Task: estimate the DFT-r2SCAN result for Cr replacing Ga at a full screw dislocation in GaAs [F-43m, No. 216] (Burgers vector 1/2⟨110⟩, line along ⟨110⟩, core structure: glide set, reconstructed with a double period, one defect per 16.0 Å of line).
Answer: d_min(Cr–X) in bulk, X = any neighboring atom, charge state -1 2.46 angstrom, Löwdin charge of Cr in the bulk, charge state -1 0.86 e and Hirshfeld moment on the Cr atom in the bulk crystal (q = -1) 3.57 μB